At the rev-vdW-DF2//r2SCAN+rVV10 level, MoO2Br2 adsorbed on a-Ta2O5 (4.7 OH/nm²) (A = 1.27 nm² per cell) (remark: not checked against measurements; includes a surface proton's move; one patch of a glass that a learned potential made; the slab has a lower form) shows an energy change on adsorption of the intact molecule (negative if bound) of -1.35 eV. According to a collision-limit estimate on ωB97M-V//PBE0-D3(BJ), the gas-phase reaction Ag(acnac) → Ag + acnac (acnac: 4-methylamino-3-penten-2-onato) (remark: not checked against measurements) has a log₁₀ of the upper-bound high-pressure-limit rate coefficient in s⁻¹ at 200 °C of -7.9, a log₁₀ of the upper-bound high-pressure-limit rate coefficient in s⁻¹ at 300 °C of -3.5 and a log₁₀ of the upper-bound high-pressure-limit rate coefficient in s⁻¹ at 400 °C of -0.5. At the LC-ωPBE-D3(BJ)/SMD//B3LYP-D4 level, the aqueous Si(CH3)(NH2)2-NHSiH3 + H3PO4 reaction (Si–N cleavage, SiCN cluster model) (3 extra explicit H2O, [etchant] = 1 M, associative pathway) (remark: this method missed its lab check) shows a ΔG of the reactant complex vs. separated reactants (25 °C) of -21.0 kJ mol⁻¹, a ΔG‡(TS1) vs. separated reactants (Si–O formation, 25 °C) of 5.0 kJ mol⁻¹, a Gibbs free energy of the first intermediate (adduct) relative to the separated reactants at 25 °C of -37.3 kJ mol⁻¹, a Gibbs free energy of TS2 (2 H transfers) relative to the separated reactants at 25 °C of -31.5 kJ mol⁻¹, a G_rel of intermediate 2 (adduct, 25 °C, reference: reactants at infinite separation) of -70.3 kJ mol⁻¹ and a ΔG(TS3, 2 H transfers) vs. separated reactants at 25 °C of -16.0 kJ mol⁻¹. According to ωB97M-V//ωB97X-D3(BJ), the gas-phase oxidative addition Rh(MeCp) + H2O → RhH(MeCp)(OH) (remark: this method missed its lab check on activation energies) has an activation enthalpy ΔH‡ at 298 K for the triplet pathway from isolated reactants of 53.1 kJ mol⁻¹. At the ωB97M-V//ωB97X-D3(BJ) level, gaseous NFBr (name: bromofluoronitrogen) shows a N 2p character of the vertically ionized orbital of 58 %, a Br 4p character of the vertically ionized orbital of 28 %, a F 2p character of the vertically ionized orbital of 12 % and an rms radius of the orbital vacated by ionization without geometry relaxation of 1.4 Å. According to RPBE//r2SCAN+rVV10, the reaction BH3(g) → BH2* + H* (dissociative adsorption) at the two atoms of one dimer (bare Ge and bare Ge) on unpassivated, adsorbate-free Ge(001) surface, 2×1 (A = 2.56 nm² per surface cell) (remark: not checked against measurements; other bonds change too) has a reaction energy relative to the separated reactants of -0.86 eV. According to B3LYP-D4/C-PCM with no outer waters, [Zr(CH3O3S)(OH)3(H2O)2] dissolved in water (distorted octahedral, singlet, ligand bound by 1 sulfuryl O; ligand, in any protonation state: methanesulfonate) has a highest harmonic frequency of 3844 1/cm. At the r2SCAN-D4//ωB97X-D3(BJ) level, gaseous TaBr2⁺ (triplet, cation of: tantalum dibromide) (remark: the singlet is spin-contaminated, so the true gap is probably about twice this) shows an Eel(S = 0) − Eel(S = 1) of 0.19 eV.